First-principles data

1. IrCoSb4C6O6F26 (P1): r²SCAN+rVV10 bulk modulus 13 GPa
2. ordered ZnSe0.8S0.2(101) surface (I-4m2): r2SCAN surface energy 0.53 J/m²